First-principles data

When RuPdGa₂(110) surface in P4/mmm (8.6-Å-thick slab) is calculated with mBEEF (remark: doubtful: it includes the strain energy of another functional's geometry), the surface energy is 1.34 J/m2.

We ran r2SCAN on the (010) surface of In3GaN2As2 in Cm (7.7 Å film) and found that its electron affinity is 4.30 eV.

When Sc₂ZrPd(110) surface in P4/mmm (7.0-Å-thick slab) is calculated with r2SCAN+SOC, the density of states within about 0.2 eV of the Fermi level is 1.193 states/eV per atom.

When the (100) surface of Mg2Au2Ag3 in C2/m (8.8 Å film) is calculated with LDA, the density of states within about 0.2 eV of the Fermi level is 0.300 states/eV per atom.

We ran r2SCAN on a neutral Sb-on-P antisite (Sb_P) in Ga₆P₂As₃Sb in Pmm2 (24-atom supercell, referenced to the pure elements) and found that its defect formation energy is 0.88 eV.

We ran r2SCAN on LaCuIn(101̄0) surface in P6̄2m (19.3-Å-thick slab) and found that its mean distance to the nearest neighbour is 2.909 Å, its distance between the film's outermost nuclei is 18.27 Å and its shortest distance between two atoms is 2.781 Å.

When La₄Zn₂O(001) surface in I4/mmm (14.6-Å-thick slab) is calculated with PBEsol, the work function is 2.33 eV.

When a Ti atom occupying a Zr lattice site (Ti_Zr) in Zr₂Zn₃Al₃ in Pmmm (1-in-8 replacement) is calculated with HSE06, the substitution energy is 0.59 eV.

We ran rev-vdW-DF2 on the (110) surface of CsCl-type LuCd in Pm-3m (10.2 Å film) (remark: doubtful: it includes the strain energy of another functional's geometry) and found that its surface energy is 1.22 J/m2.

We ran PBEsol on a Ga atom occupying a Si lattice site (Ga_Si) (next to 4 Mo, 2 Si and 4 Ti) in Ti₄Mo₂Si₅ in C2/c (1-in-20 replacement) and found that its substitution energy is 0.80 eV.

When an ultrathin sheet of Hf₂TaSe₆ in C2/m (1-layer-thick film) is calculated with r2SCAN-L (remark: doubtful), the work function is 4.87 eV.

When Ni₄Zn(101̄1) surface in R3̄m (6.5-Å-thick slab) is calculated with r2SCAN, the surface energy is 2.09 J/m2.

When Ti₆C₂N in P4₂/mnm is calculated with PBEsol, the lowest optical phonon at the zone centre (negative if imaginary) is 99.40 cm⁻¹.

When the (010) surface of Pt5AgZn6 in Cmmm (6.0 Å film) is calculated with r2SCAN, the density of states within about 0.2 eV of the Fermi level is 0.292 states/eV per atom.

We ran TPSS on the (100) surface of Pb2SnS3 in Immm (4.1 Å film) and found that its electron affinity is 3.04 eV.

We ran PBEsol on the (11-20) surface of CoPt2Ni3 in P3m1 (3.9 Å film) and found that its mean distance to the nearest neighbour is 2.401 Å, its distance between the film's outermost nuclei is 2.672 Å and its shortest distance between two atoms is 2.217 Å.